First-principles data

Compound	Symmetry	Case	Functional	Remark	Result
Au2Cu2Sn3Bi	P3m1, no. 156	point defect C_i×, 32-atom cell, from the pure elements	r²SCAN	doubtful	formation energy 3.77 eV
Nb2W2S7Te	P3m1, no. 156	point defect S_W× (site 2 of 2), 36-atom cell	r2SCAN+D3(BJ)-ATM	doubtful: the cells may differ in a second way, such as a distortion that only some of them made, so their differences needn't come from the stated change	density of states within about 0.4 eV of the Fermi level 0.363 states/eV per atom